compound; symmetry; system; method; remark; result
amorphous Ga-Zn mixed oxide with a molar Ga-to-Zn ratio of 1:5; -; Zn atom (bonded to 4 O at 1.91 to 2.02 Å), melt-quench model no. 6, without defects; HSE06 on r2SCAN geometries; "such values missed their lab check; a learned potential made the glass"; ⁶⁷Zn quadrupole coupling C_Q (eQV_zz/h) -13.8 MHz
bare Ni(111); -; ordered monolayer of the phosphonic acid C11H26NO3P (R-PO(OH)2 → RPO3H* + ½ H2, R = 11-aminoundecyl), 3.85 molecules per nm², 1 per cell; optB88-vdW on rev-vdW-DF2 geometries; "not checked against measurements; noisy by about 0.05 eV"; substrate workfunction (WF) before SAM deposition 5.39 eV
wurtzite GaN; P63mc; Pd on Ga's site, charge +1, spin 1, about C3v symmetry, nucleus: Ga with 4 N at 1.93 to 1.98 Å, 3.18 Å from the atom with the most spin, mean of 3 alike; r2SCAN on HSE06 geometries; -; "⁶⁹Ga quadrupolar coupling constant CQ 13.4 MHz; Voronoi atomic spin population ρ -0.002 electrons"
Cl-covered CoSi2(111), Si-Co-Si trilayer terminated (12.8 Cl per nm², starting from the bare surface); -; reaction Cl(g) → Cl(surface), surface area of 1.10 nm² per cell; r2SCAN+rVV10; "not checked against measurements; a rebuilt layer, which a real surface needn't reach"; integral reaction energy at this coverage, averaged from zero coverage -3.20 eV